Computed values

PBEsol + Boltzmann transport with a constant mean free path run on Zr₅InPb₃ (space group P6₃/mcm), structure optimized with r2SCAN (remark: the same calculation in r2SCAN missed its lab check; so anisotropic that a polycrystal's value can lie far from the mean) finished: ordinary Hall effect (OHE) coefficient in a weak a-axis magnetic field at 295 K (negative for electrons) = -2.41 ×10⁻¹⁰ m³/C, ordinary Hall resistivity per unit field ρ_H/B at 295 K for weak B along c (negative for electron-like conduction) = -0.209 ×10⁻¹⁰ m³/C, ordinary Hall effect (OHE) coefficient averaged over orientations at 295 K (weak field, negative for electrons) = -1.68 ×10⁻¹⁰ m³/C
HSE06 + Boltzmann transport with a constant mean free path run on hcp magnesium, structure optimized with r2SCAN (remark: the same calculation in r2SCAN missed its lab check; a component's sign depends on the scattering that is assumed) finished: ordinary Hall effect (OHE) coefficient in a weak a-axis magnetic field at 295 K (negative for electrons) = -0.222 ×10⁻¹⁰ m³/C, ordinary Hall resistivity per unit field ρ_H/B at 295 K for weak B along c (negative for electron-like conduction) = 0.064 ×10⁻¹⁰ m³/C, ordinary Hall effect (OHE) coefficient averaged over orientations at 295 K (weak field, negative for electrons) = -0.126 ×10⁻¹⁰ m³/C
r2SCAN + Boltzmann transport with a constant relaxation time run on rock-salt YS (space group Fm-3m), r2SCAN structure (remark: this method missed its lab check on Hall coefficients for a constant mean free path) finished: ordinary low-field Hall coefficient R_H at 295 K (negative for electrons) = -2.23 ×10⁻¹⁰ m³/C
PBEsol + Boltzmann transport with a constant relaxation time run on fluorite-type cobalt disilicide, structure optimized with r2SCAN (remark: the same calculation in r2SCAN missed its lab check on Hall coefficients for a constant mean free path) finished: ordinary low-field Hall coefficient R_H at 295 K (negative for electrons) = 2.30 ×10⁻¹⁰ m³/C
r2SCAN + Boltzmann transport with a constant relaxation time run on BiPtTe (space group P213), r2SCAN structure (remark: this method missed its lab check on Hall coefficients for a constant mean free path; without dispersion, so weakly bound layers or chains may lie too far apart; the mean Hall coefficient's sign depends on the scattering that is assumed) finished: ordinary low-field Hall coefficient R_H at 295 K (negative for electrons) = -2.42 ×10⁻¹⁰ m³/C
r2SCAN + spin-orbit coupling + Boltzmann transport with a constant relaxation time run on KAu₅ (space group P6/mmm), structure optimized with r2SCAN (remark: the same calculation in r2SCAN missed its lab check on Hall coefficients for a constant mean free path) finished: ordinary Hall effect (OHE) coefficient in a weak a-axis magnetic field at 295 K (negative for electrons) = 0.276 ×10⁻¹⁰ m³/C, ordinary Hall resistivity per unit field ρ_H/B at 295 K for weak B along c (negative for electron-like conduction) = -2.87 ×10⁻¹⁰ m³/C, ordinary Hall effect (OHE) coefficient averaged over orientations at 295 K (weak field, negative for electrons) = -0.773 ×10⁻¹⁰ m³/C
PBEsol + Boltzmann transport with a constant relaxation time run on LuSn₂ (space group Cmcm), r²SCAN geometry, c < a < b setting (remark: the same calculation in r2SCAN missed its lab check on Hall coefficients for a constant mean free path; the mean Hall coefficient's sign depends on the scattering that is assumed) finished: ordinary Hall effect (OHE) coefficient in a weak a-axis magnetic field at 295 K (negative for electrons) = -0.899 ×10⁻¹⁰ m³/C, initial slope dρ_H/dB of the ordinary Hall resistivity for B ∥ b at 295 K (negative if electron-like) = -1.43 ×10⁻¹⁰ m³/C, ordinary Hall resistivity per unit field ρ_H/B at 295 K for weak B along c (negative for electron-like conduction) = -1.85 ×10⁻¹⁰ m³/C, ordinary Hall effect (OHE) coefficient averaged over orientations at 295 K (weak field, negative for electrons) = -1.39 ×10⁻¹⁰ m³/C
LAK + Boltzmann transport with a constant mean free path run on Li₃Al₂ (space group R3̄m), structure optimized with r2SCAN (remark: the same calculation in r2SCAN missed its lab check) finished: ordinary Hall effect (OHE) coefficient in a weak a-axis magnetic field at 295 K (negative for electrons) = 2.44 ×10⁻¹⁰ m³/C, ordinary Hall resistivity per unit field ρ_H/B at 295 K for weak B along c (negative for electron-like conduction) = 6.89 ×10⁻¹⁰ m³/C, ordinary Hall effect (OHE) coefficient averaged over orientations at 295 K (weak field, negative for electrons) = 3.92 ×10⁻¹⁰ m³/C
r2SCAN + Boltzmann transport with a constant mean free path run on Y₃PbC (space group Pm3̄m), structure optimized with r2SCAN (remark: this method missed its lab check) finished: ordinary low-field Hall coefficient R_H at 295 K (negative for electrons) = -7.80 ×10⁻¹⁰ m³/C
LAK + Boltzmann transport with a constant relaxation time run on L10 TiGa, structure optimized with r2SCAN (remark: the same calculation in r2SCAN missed its lab check on Hall coefficients for a constant mean free path) finished: ordinary Hall effect (OHE) coefficient in a weak a-axis magnetic field at 295 K (negative for electrons) = -0.702 ×10⁻¹⁰ m³/C, ordinary Hall resistivity per unit field ρ_H/B at 295 K for weak B along c (negative for electron-like conduction) = -0.560 ×10⁻¹⁰ m³/C, ordinary Hall effect (OHE) coefficient averaged over orientations at 295 K (weak field, negative for electrons) = -0.654 ×10⁻¹⁰ m³/C
r2SCAN + Boltzmann transport with a constant relaxation time run on NaCu4Sb2 (space group R-3m), r2SCAN structure (remark: this method missed its lab check on Hall coefficients for a constant mean free path; the mean Hall coefficient's sign depends on the scattering that is assumed; so anisotropic that a polycrystal's value can lie far from the mean; numerically unsure, as it hardly conducts in one direction) finished: ordinary Hall effect (OHE) coefficient in a weak a-axis magnetic field at 295 K (negative for electrons) = -3.75 ×10⁻¹⁰ m³/C, ordinary Hall resistivity per unit field ρ_H/B at 295 K for weak B along c (negative for electron-like conduction) = 4.14 ×10⁻¹⁰ m³/C, ordinary Hall effect (OHE) coefficient averaged over orientations at 295 K (weak field, negative for electrons) = -1.12 ×10⁻¹⁰ m³/C
HSE06 + Boltzmann transport with a constant mean free path run on rammelsbergite (nickel diarsenide), r²SCAN geometry, c < a < b setting (remark: the same calculation in r2SCAN missed its lab check; the mean Hall coefficient's sign depends on the scattering that is assumed) finished: ordinary Hall effect (OHE) coefficient in a weak a-axis magnetic field at 295 K (negative for electrons) = -0.964 ×10⁻¹⁰ m³/C, initial slope dρ_H/dB of the ordinary Hall resistivity for B ∥ b at 295 K (negative if electron-like) = -0.887 ×10⁻¹⁰ m³/C, ordinary Hall resistivity per unit field ρ_H/B at 295 K for weak B along c (negative for electron-like conduction) = -7.55 ×10⁻¹⁰ m³/C, ordinary Hall effect (OHE) coefficient averaged over orientations at 295 K (weak field, negative for electrons) = -3.13 ×10⁻¹⁰ m³/C
LAK + Boltzmann transport with a constant mean free path run on Zr₅Sn₃B (space group P6₃/mcm), structure optimized with r2SCAN (remark: the same calculation in r2SCAN missed its lab check; the mean Hall coefficient's sign depends on the scattering that is assumed; so anisotropic that a polycrystal's value can lie far from the mean) finished: ordinary Hall effect (OHE) coefficient in a weak a-axis magnetic field at 295 K (negative for electrons) = -2.67 ×10⁻¹⁰ m³/C, ordinary Hall resistivity per unit field ρ_H/B at 295 K for weak B along c (negative for electron-like conduction) = -1.11 ×10⁻¹⁰ m³/C, ordinary Hall effect (OHE) coefficient averaged over orientations at 295 K (weak field, negative for electrons) = -2.15 ×10⁻¹⁰ m³/C
r2SCAN + spin-orbit coupling + Boltzmann transport with a constant relaxation time run on Sc3MgRu2 (space group P4/mmm), r2SCAN structure (remark: the same calculation in r2SCAN missed its lab check on Hall coefficients for a constant mean free path) finished: ordinary Hall effect (OHE) coefficient in a weak a-axis magnetic field at 295 K (negative for electrons) = 2.58 ×10⁻¹⁰ m³/C, ordinary Hall resistivity per unit field ρ_H/B at 295 K for weak B along c (negative for electron-like conduction) = -0.070 ×10⁻¹⁰ m³/C, ordinary Hall effect (OHE) coefficient averaged over orientations at 295 K (weak field, negative for electrons) = 1.70 ×10⁻¹⁰ m³/C
HSE06 + Boltzmann transport with a constant relaxation time run on MoNi₃ (space group Pmmn), at the r2SCAN equilibrium geometry, lattice constants ordered a < c < b (remark: the same calculation in r2SCAN missed its lab check on Hall coefficients for a constant mean free path; a component's sign depends on the scattering that is assumed; so anisotropic that a polycrystal's value can lie far from the mean) finished: ordinary Hall effect (OHE) coefficient in a weak a-axis magnetic field at 295 K (negative for electrons) = 1.72 ×10⁻¹⁰ m³/C, initial slope dρ_H/dB of the ordinary Hall resistivity for B ∥ b at 295 K (negative if electron-like) = 1.60 ×10⁻¹⁰ m³/C, ordinary Hall resistivity per unit field ρ_H/B at 295 K for weak B along c (negative for electron-like conduction) = 0.526 ×10⁻¹⁰ m³/C, ordinary Hall effect (OHE) coefficient averaged over orientations at 295 K (weak field, negative for electrons) = 1.28 ×10⁻¹⁰ m³/C
HSE06 + Boltzmann transport with a constant relaxation time run on LaAu (space group Cmcm), r2SCAN structure, axes a < c < b (remark: the same calculation in r2SCAN missed its lab check on Hall coefficients for a constant mean free path; the mean Hall coefficient's sign depends on the scattering that is assumed) finished: ordinary Hall effect (OHE) coefficient in a weak a-axis magnetic field at 295 K (negative for electrons) = -3.44 ×10⁻¹⁰ m³/C, initial slope dρ_H/dB of the ordinary Hall resistivity for B ∥ b at 295 K (negative if electron-like) = -3.39 ×10⁻¹⁰ m³/C, ordinary Hall resistivity per unit field ρ_H/B at 295 K for weak B along c (negative for electron-like conduction) = -2.37 ×10⁻¹⁰ m³/C, ordinary Hall effect (OHE) coefficient averaged over orientations at 295 K (weak field, negative for electrons) = -3.07 ×10⁻¹⁰ m³/C
LAK + Boltzmann transport with a constant mean free path run on Zr₂Cd (space group I4/mmm), structure optimized with r2SCAN (remark: the same calculation in r2SCAN missed its lab check; a component's sign depends on the scattering that is assumed) finished: ordinary Hall effect (OHE) coefficient in a weak a-axis magnetic field at 295 K (negative for electrons) = 5.89 ×10⁻¹⁰ m³/C, ordinary Hall resistivity per unit field ρ_H/B at 295 K for weak B along c (negative for electron-like conduction) = -2.06 ×10⁻¹⁰ m³/C, ordinary Hall effect (OHE) coefficient averaged over orientations at 295 K (weak field, negative for electrons) = 3.24 ×10⁻¹⁰ m³/C
LAK + Boltzmann transport with a constant relaxation time run on ZrIrSi (space group Pnma), r2SCAN structure, axes b < a < c (remark: the same calculation in r2SCAN missed its lab check on Hall coefficients for a constant mean free path; the mean Hall coefficient's sign depends on the scattering that is assumed) finished: ordinary Hall effect (OHE) coefficient in a weak a-axis magnetic field at 295 K (negative for electrons) = -0.698 ×10⁻¹⁰ m³/C, initial slope dρ_H/dB of the ordinary Hall resistivity for B ∥ b at 295 K (negative if electron-like) = 1.12 ×10⁻¹⁰ m³/C, ordinary Hall resistivity per unit field ρ_H/B at 295 K for weak B along c (negative for electron-like conduction) = -2.11 ×10⁻¹⁰ m³/C, ordinary Hall effect (OHE) coefficient averaged over orientations at 295 K (weak field, negative for electrons) = -0.563 ×10⁻¹⁰ m³/C
LAK + Boltzmann transport with a constant relaxation time run on Ti₃SiC₂ (titanium silicon carbide) (space group P6₃/mmc), structure optimized with r2SCAN (remark: the same calculation in r2SCAN missed its lab check on Hall coefficients for a constant mean free path) finished: ordinary Hall effect (OHE) coefficient in a weak a-axis magnetic field at 295 K (negative for electrons) = -6.96 ×10⁻¹⁰ m³/C, ordinary Hall resistivity per unit field ρ_H/B at 295 K for weak B along c (negative for electron-like conduction) = 0.424 ×10⁻¹⁰ m³/C, ordinary Hall effect (OHE) coefficient averaged over orientations at 295 K (weak field, negative for electrons) = -4.50 ×10⁻¹⁰ m³/C
r2SCAN + spin-orbit coupling + Boltzmann transport with a constant relaxation time run on Mg₄Rh₇P₆ (space group Im3̄m), structure optimized with r2SCAN (remark: the same calculation in r2SCAN missed its lab check on Hall coefficients for a constant mean free path) finished: ordinary low-field Hall coefficient R_H at 295 K (negative for electrons) = 12.4 ×10⁻¹⁰ m³/C
LAK + Boltzmann transport with a constant relaxation time run on A15 Mo3Si (space group Pm-3n), r2SCAN structure (remark: the same calculation in r2SCAN missed its lab check on Hall coefficients for a constant mean free path; the mean Hall coefficient's sign depends on the scattering that is assumed) finished: ordinary low-field Hall coefficient R_H at 295 K (negative for electrons) = 0.147 ×10⁻¹⁰ m³/C
HSE06 + Boltzmann transport with a constant relaxation time run on beta-WB (space group Cmcm), r2SCAN structure, axes c < a < b (remark: the same calculation in r2SCAN missed its lab check on Hall coefficients for a constant mean free path) finished: ordinary Hall effect (OHE) coefficient in a weak a-axis magnetic field at 295 K (negative for electrons) = -0.745 ×10⁻¹⁰ m³/C, initial slope dρ_H/dB of the ordinary Hall resistivity for B ∥ b at 295 K (negative if electron-like) = -0.853 ×10⁻¹⁰ m³/C, ordinary Hall resistivity per unit field ρ_H/B at 295 K for weak B along c (negative for electron-like conduction) = -2.07 ×10⁻¹⁰ m³/C, ordinary Hall effect (OHE) coefficient averaged over orientations at 295 K (weak field, negative for electrons) = -1.22 ×10⁻¹⁰ m³/C
PBEsol + Boltzmann transport with a constant relaxation time run on Ca₂In (space group Pnma), relaxed using the r2SCAN functional, b the shortest axis and c the longest (remark: the same calculation in r2SCAN missed its lab check on Hall coefficients for a constant mean free path) finished: ordinary Hall effect (OHE) coefficient in a weak a-axis magnetic field at 295 K (negative for electrons) = -12.2 ×10⁻¹⁰ m³/C, initial slope dρ_H/dB of the ordinary Hall resistivity for B ∥ b at 295 K (negative if electron-like) = -10.9 ×10⁻¹⁰ m³/C, ordinary Hall resistivity per unit field ρ_H/B at 295 K for weak B along c (negative for electron-like conduction) = -13.9 ×10⁻¹⁰ m³/C, ordinary Hall effect (OHE) coefficient averaged over orientations at 295 K (weak field, negative for electrons) = -12.4 ×10⁻¹⁰ m³/C
PBEsol + Boltzmann transport with a constant mean free path run on ScPd2Ga (space group Fm-3m), r2SCAN structure (remark: the same calculation in r2SCAN missed its lab check; the lattice has imaginary phonons at 295 K in one or more functionals) finished: ordinary low-field Hall coefficient R_H at 295 K (negative for electrons) = 1.08 ×10⁻¹⁰ m³/C
PBEsol + Boltzmann transport with a constant relaxation time run on NbRuB (space group Pmma), r²SCAN geometry, b < c < a setting (remark: the same calculation in r2SCAN missed its lab check on Hall coefficients for a constant mean free path; a component's sign depends on the scattering that is assumed; so anisotropic that a polycrystal's value can lie far from the mean) finished: ordinary Hall effect (OHE) coefficient in a weak a-axis magnetic field at 295 K (negative for electrons) = 1.53 ×10⁻¹⁰ m³/C, initial slope dρ_H/dB of the ordinary Hall resistivity for B ∥ b at 295 K (negative if electron-like) = -9.36 ×10⁻¹⁰ m³/C, ordinary Hall resistivity per unit field ρ_H/B at 295 K for weak B along c (negative for electron-like conduction) = -1.98 ×10⁻¹⁰ m³/C, ordinary Hall effect (OHE) coefficient averaged over orientations at 295 K (weak field, negative for electrons) = -3.27 ×10⁻¹⁰ m³/C
r2SCAN + Boltzmann transport with a constant mean free path run on hexagonal close-packed rhenium, structure optimized with r2SCAN (remark: this method missed its lab check; the lattice has imaginary phonons at 295 K in one or more functionals) finished: ordinary Hall effect (OHE) coefficient in a weak a-axis magnetic field at 295 K (negative for electrons) = 0.181 ×10⁻¹⁰ m³/C, ordinary Hall resistivity per unit field ρ_H/B at 295 K for weak B along c (negative for electron-like conduction) = 1.12 ×10⁻¹⁰ m³/C, ordinary Hall effect (OHE) coefficient averaged over orientations at 295 K (weak field, negative for electrons) = 0.495 ×10⁻¹⁰ m³/C
r2SCAN + Boltzmann transport with electron-phonon scattering run on orthorhombic tungsten phosphide, lattice parameters b < a < c (remark: this method missed its lab check on Hall coefficients for a constant mean free path; so anisotropic that a polycrystal's value can lie far from the mean) finished: ordinary Hall effect (OHE) coefficient in a weak a-axis magnetic field at 295 K (negative for electrons) = -1.38 ×10⁻¹⁰ m³/C, initial slope dρ_H/dB of the ordinary Hall resistivity for B ∥ b at 295 K (negative if electron-like) = -4.01 ×10⁻¹⁰ m³/C, ordinary Hall resistivity per unit field ρ_H/B at 295 K for weak B along c (negative for electron-like conduction) = 3.60 ×10⁻¹⁰ m³/C, ordinary Hall effect (OHE) coefficient averaged over orientations at 295 K (weak field, negative for electrons) = -0.595 ×10⁻¹⁰ m³/C, μ_Hall (295 K, e-ph scattering only, from direction-averaged quantities) = 1.5 cm2/V·s
r2SCAN + Boltzmann transport with a constant mean free path run on 2H Cu₃Al martensite, at the r2SCAN equilibrium geometry, lattice constants ordered a < c < b (remark: this method missed its lab check) finished: ordinary Hall effect (OHE) coefficient in a weak a-axis magnetic field at 295 K (negative for electrons) = 0.584 ×10⁻¹⁰ m³/C, initial slope dρ_H/dB of the ordinary Hall resistivity for B ∥ b at 295 K (negative if electron-like) = 0.454 ×10⁻¹⁰ m³/C, ordinary Hall resistivity per unit field ρ_H/B at 295 K for weak B along c (negative for electron-like conduction) = 0.406 ×10⁻¹⁰ m³/C, ordinary Hall effect (OHE) coefficient averaged over orientations at 295 K (weak field, negative for electrons) = 0.481 ×10⁻¹⁰ m³/C
LAK + Boltzmann transport with a constant mean free path run on Lu6Ni2Sn (space group Immm), r2SCAN structure, axes a < b < c (remark: the same calculation in r2SCAN missed its lab check) finished: ordinary Hall effect (OHE) coefficient in a weak a-axis magnetic field at 295 K (negative for electrons) = -10.0 ×10⁻¹⁰ m³/C, initial slope dρ_H/dB of the ordinary Hall resistivity for B ∥ b at 295 K (negative if electron-like) = 16.0 ×10⁻¹⁰ m³/C, ordinary Hall resistivity per unit field ρ_H/B at 295 K for weak B along c (negative for electron-like conduction) = 6.37 ×10⁻¹⁰ m³/C, ordinary Hall effect (OHE) coefficient averaged over orientations at 295 K (weak field, negative for electrons) = 4.10 ×10⁻¹⁰ m³/C
PBEsol + Boltzmann transport with a constant mean free path run on YNi₂Si₂ (space group I4/mmm), structure optimized with r2SCAN (remark: the same calculation in r2SCAN missed its lab check; the mean Hall coefficient's sign depends on the scattering that is assumed) finished: ordinary Hall effect (OHE) coefficient in a weak a-axis magnetic field at 295 K (negative for electrons) = 0.507 ×10⁻¹⁰ m³/C, ordinary Hall resistivity per unit field ρ_H/B at 295 K for weak B along c (negative for electron-like conduction) = -1.09 ×10⁻¹⁰ m³/C, ordinary Hall effect (OHE) coefficient averaged over orientations at 295 K (weak field, negative for electrons) = -0.024 ×10⁻¹⁰ m³/C
PBEsol + Boltzmann transport with a constant relaxation time run on PdAsSe (space group P2₁3), structure optimized with r2SCAN (remark: the same calculation in r2SCAN missed its lab check on Hall coefficients for a constant mean free path; the mean Hall coefficient's sign depends on the scattering that is assumed) finished: ordinary low-field Hall coefficient R_H at 295 K (negative for electrons) = -1.75 ×10⁻¹⁰ m³/C
r2SCAN + Boltzmann transport with a constant relaxation time run on A7 P (space group R-3m), r2SCAN structure (remark: this method missed its lab check on Hall coefficients for a constant mean free path; without dispersion, so weakly bound layers or chains may lie too far apart; the mean Hall coefficient's sign depends on the scattering that is assumed) finished: ordinary Hall effect (OHE) coefficient in a weak a-axis magnetic field at 295 K (negative for electrons) = 25.3 ×10⁻¹⁰ m³/C, ordinary Hall resistivity per unit field ρ_H/B at 295 K for weak B along c (negative for electron-like conduction) = 6.96 ×10⁻¹⁰ m³/C, ordinary Hall effect (OHE) coefficient averaged over orientations at 295 K (weak field, negative for electrons) = 19.2 ×10⁻¹⁰ m³/C